First-principles data

transition-state theory on HSE06-D3(BJ)//r2SCAN+rVV10 predicts that bis(ethylcyclopentadienyl)ruthenium adsorbed on a full inhibitor layer of bis(dimethylamino)dimethylsilane (bound by SiMe2(NMe2)2 + H* → SiC4H12N* + C2H7N; 2.1 per nm²) on amorphous SiO2 surface bearing 4.1 OH groups per nm² (cell footprint 1.45 nm²) (remark: not checked against measurements; one patch of a glass that a learned potential made; the slab has a lower form; with estimated vibrations) has an Arrhenius parameter Ea of molecular desorption at 250 °C of 0.75 eV, a log10 of the first-order rate constant for molecular desorption in s⁻¹ at 150 °C of 9.3, a log10 of the first-order rate constant for molecular desorption in s⁻¹ at 250 °C of 11.1 and a log10 of the first-order rate constant for molecular desorption in s⁻¹ at 350 °C of 12.2.

transition-state theory on optB88-vdW//r2SCAN+rVV10 predicts that WCl5 adsorbed on a full inhibitor layer of bis(dimethylamino)dimethylsilane (bound by SiMe2(NMe2)2 + H* → SiC4H12N* + C2H7N; 1.8 per nm²) on amorphous Al2O3 surface bearing 7.2 OH groups per nm² (cell footprint 1.11 nm²) (remark: not checked against measurements; it binds more strongly between the inhibitors; one patch of a glass that a learned potential made; rates may be too high at low temperature; the slab has a lower form; with estimated vibrations) has an Arrhenius parameter Ea of molecular desorption at 400 °C of 0.89 eV, a log10 of the first-order rate constant for molecular desorption in s⁻¹ at 250 °C of 9.5, a log10 of the first-order rate constant for molecular desorption in s⁻¹ at 400 °C of 11.4 and a log10 of the first-order rate constant for molecular desorption in s⁻¹ at 550 °C of 12.6.

transition-state theory on optB88-vdW//r2SCAN+rVV10 predicts that butyltrihydroxysilane adsorbed on amorphous Si3N4 with surface densities of 4.3 NH2 and 4.3 NH per nm² (cell footprint 1.16 nm²) (remark: not checked against measurements; one patch of a glass that a learned potential made; the slab has a lower form) has an Arrhenius parameter Ea of molecular desorption at 250 °C of 1.44 eV, a log10 of the first-order rate constant for molecular desorption in s⁻¹ at 150 °C of 3.0, a log10 of the first-order rate constant for molecular desorption in s⁻¹ at 250 °C of 6.3, a log10 of the first-order rate constant for molecular desorption in s⁻¹ at 350 °C of 8.5 and a log10 of the first-order rate constant for molecular desorption in s⁻¹ at 450 °C of 10.1.

transition-state theory on r2SCAN+rVV10 gives Hf(NO3)4 adsorbed on amorphous HfO2 surface bearing 6.7 OH groups per nm² (cell footprint 1.19 nm²) (remark: not checked against measurements; a lower, reacted state exists; one patch of a glass that a learned potential made) an Arrhenius parameter Ea of molecular desorption at 250 °C of 2.43 eV, a log10 A (s⁻¹), molecular desorption, 250 °C of 20.7, a log10 of the first-order rate constant for molecular desorption in s⁻¹ at 150 °C of -8.3, a log10 of the first-order rate constant for molecular desorption in s⁻¹ at 250 °C of -2.8, a log10 of the first-order rate constant for molecular desorption in s⁻¹ at 350 °C of 1.0 and a log10 of the first-order rate constant for molecular desorption in s⁻¹ at 450 °C of 3.7.